Computed values

Task: estimate the PBEsol result for perovskite CaTiO₃:Na,Ta (1 Na_Ca + 1 Ta_Ti per 8 f.u.) (single quasirandom supercell with P1 symmetry at zero stress, pseudocubic axes a, b, c from shortest to longest) (remark: not checked against measurements; the perovskite cell's tilts and polarity may come from its cation order; the cell is polar, so this may be a frozen ferroelectric's response; includes local shifts around the defects).
Answer: point-charge polarization with formal ionic charges 12.2 μC cm⁻²

Q: What does PBEsol give for rock-salt MgO with 4 Be for Mg in 16 formula units (one quasi-random cell, (001) film clamped to the lattice of VN, space group P1, pseudocubic axes a ≤ b) (remark: not checked against measurements; the film keeps a shear from its dopants' order; includes local shifts around the defects)?
A: The point-charge polarization with formal ionic charges is 48.5 μC cm⁻².

Q: What does PBEsol give for perovskite CaTiO₃:Nd,Al (4 Nd_Ca + 4 Al_Ti per 8 f.u.) (single quasirandom supercell with P1 symmetry at zero stress, pseudocubic axes a, b, c from shortest to longest) (remark: not checked against measurements; the perovskite cell's tilts and polarity may come from its cation order; the cell is polar, so this may be a frozen ferroelectric's response; includes local shifts around the defects)?
A: The point-charge polarization with formal ionic charges is 2.2 μC cm⁻².

Q: What does PBEsol give for rutile TiO₂ with 1 Er_Ti and 1 H_i per 16-f.u. cell (space group P1, lowest-energy configuration sampled, fully relaxed at zero pressure, a ≤ b in the parent rutile frame) (remark: not checked against measurements; the rutile cell can't hold a distortion that may lower it; the cell is polar, so this may be a frozen ferroelectric's response; undoped rutile TiO2 comes out much too soft; includes local shifts around the defects)?
A: The point-charge polarization with formal ionic charges is 9.4 μC cm⁻².

Task: estimate the LDA result for perovskite SrTiO3 with 4 Ba for Sr and 4 Hf for Ti in 8 formula units (one quasi-random cell, stress-free, space group Cc, pseudocubic axes a ≤ b ≤ c) (remark: not checked against measurements; the cell is polar, so this may be a frozen ferroelectric's response; omits the quantum motion that keeps real SrTiO3 non-polar; includes local shifts around the defects).
Answer: point-charge polarization with formal ionic charges 11.9 μC cm⁻²

Q: What does r2SCAN+rVV10 give for the Ruddlesden-Popper phase Sr₄Ti₃O₁₀ with 2 Pb substituted for Sr in a cell of 2 formula units (lowest-energy arrangement among those sampled, no residual stress, space group P-1, a ≤ b on the ideal Ruddlesden-Popper lattice) (remark: not checked against measurements; functionals disagree on whether it's polar; includes local shifts around the defects)?
A: The point-charge polarization with formal ionic charges is 0.0 μC cm⁻².

Task: estimate the LDA result for perovskite BaTiO3 with 1 Al for Ti and 1 interstitial H in 8 formula units (lowest arrangement found, stress-free, space group P1, pseudocubic axes a ≤ b ≤ c) (remark: not checked against measurements; the cell is polar, so this may be a frozen ferroelectric's response; includes local shifts around the defects).
Answer: point-charge polarization with formal ionic charges 15.7 μC cm⁻²

Task: estimate the LDA result for anatase TiO2 with 1 In for Ti and 1 P for Ti in 16 formula units (lowest arrangement found, stress-free, space group Pm, the ideal anatase cell's axes a ≤ b) (remark: not checked against measurements; the cell is polar, so this may be a frozen ferroelectric's response; includes local shifts around the defects).
Answer: point-charge polarization with formal ionic charges 8.5 μC cm⁻²

Task: estimate the LDA result for rutile-type TiO₂ with 1 P on the Ti sublattice and 1 N on the O sublattice per 16-formula-unit cell (lowest-energy configuration found, relaxed to zero stress, space group Cm, parent rutile axes with a ≤ b) (remark: not checked against measurements; the rutile cell is partly reconstructed; the rutile cell can't hold a distortion that may lower it; the cell is polar, so this may be a frozen ferroelectric's response; undoped rutile TiO2 comes out much too soft; includes local shifts around the defects).
Answer: point-charge polarization with formal ionic charges 32.7 μC cm⁻²

Q: What does r2SCAN+rVV10 give for perovskite BaTiO₃ with 4 K for Ba and 4 Ta for Ti per 8 formula units (one SQS supercell, zero stress, Cc symmetry, a_pc ≤ b_pc ≤ c_pc) (remark: not checked against measurements; the cell is polar, so this may be a frozen ferroelectric's response; includes local shifts around the defects)?
A: The point-charge polarization with formal ionic charges is 12.1 μC cm⁻².

Q: What does LDA give for a periodic stack of TiO₂ and SnO₂ (100) layers sharing one rutile lattice (stacking: 7/1 cation planes, applied stress: none, space group: P2/m, reference axes: ideal rutile cell) (remark: not checked against measurements; the rutile cell can't hold a distortion that may lower it; functionals disagree on whether it's polar; undoped rutile TiO2 comes out much too soft)?
A: The point-charge polarization with formal ionic charges is 0.0 μC cm⁻².

Q: What does r2SCAN+rVV10 give for perovskite SrZrO3 with 1 Zn for Zr and 2 La for Sr in 8 formula units (lowest arrangement found, stress-free, space group P1, pseudocubic axes a ≤ b ≤ c) (remark: not checked against measurements; the cell is polar, so this may be a frozen ferroelectric's response; includes local shifts around the defects)?
A: The point-charge polarization with formal ionic charges is 4.3 μC cm⁻².

Task: estimate the r2SCAN+rVV10 result for rutile TiO₂:Zn (1 Zn_Ti + 1 Zn_i per 8 f.u.) (space group P1, lowest-energy configuration sampled, fully relaxed at zero pressure, a ≤ b in the parent rutile frame) (remark: not checked against measurements; functionals give different forms of the rutile cell; functionals disagree on whether it's polar; the cell is polar, so this may be a frozen ferroelectric's response; undoped rutile TiO2 comes out much too soft; includes local shifts around the defects).
Answer: point-charge polarization with formal ionic charges 6.4 μC cm⁻²

Q: What does r2SCAN+rVV10 give for Ca-site co-substituted CaTiO₃ perovskite (1 La + 1 Li, 8-f.u. cell) (Pm-symmetry configuration, lowest in energy of those found, stress σ = 0, pseudocubic directions with c ≥ b ≥ a) (remark: not checked against measurements; the perovskite cell's tilts and polarity may come from its cation order; the cell is polar, so this may be a frozen ferroelectric's response; includes local shifts around the defects)?
A: The point-charge polarization with formal ionic charges is 20.1 μC cm⁻².

Task: estimate the LDA result for a (110) superlattice of perovskite SrTiO3 and SrZrO3 (2 and 2 cation planes in turn, stress-free, space group Pc, pseudocubic axes a ≤ b) (remark: not checked against measurements; the cell is polar, so this may be a frozen ferroelectric's response; omits the quantum motion that keeps real SrTiO3 non-polar).
Answer: point-charge polarization with formal ionic charges 11.5 μC cm⁻²

Q: What does LDA give for anatase-phase TiO₂ in which 2 Y and 1 W replace Ti atoms in a cell of 16 formula units (lowest-energy config. found, stress σ = 0, s.g. P1, ideal anatase axes a ≤ b) (remark: not checked against measurements; the cell is polar, so this may be a frozen ferroelectric's response; includes local shifts around the defects)?
A: The point-charge polarization with formal ionic charges is 6.0 μC cm⁻².

Q: What does PBEsol give for (La, Na) co-doped Ruddlesden-Popper Sr₅Ti₄O₁₃ (2 La and 2 Na on Sr sites per 2 formula units) (lowest arrangement found, stress-free, space group Cc, the ideal Ruddlesden-Popper cell's axes a ≤ b) (remark: not checked against measurements; the cell is polar, so this may be a frozen ferroelectric's response; its symmetry isn't settled; includes local shifts around the defects)?
A: The point-charge polarization with formal ionic charges is 1.9 μC cm⁻².

Task: estimate the r2SCAN+rVV10 result for K/Ta co-substituted Sr₅Ti₄O₁₃ (Ruddlesden-Popper phase, 2 K replacing Sr and 2 Ta replacing Ti in 2 f.u.) (minimum-energy arrangement found, unstressed, space group C2, Ruddlesden-Popper parent axes a ≤ b) (remark: not checked against measurements; the cell is polar, so this may be a frozen ferroelectric's response; includes local shifts around the defects).
Answer: point-charge polarization with formal ionic charges 2.8 μC cm⁻²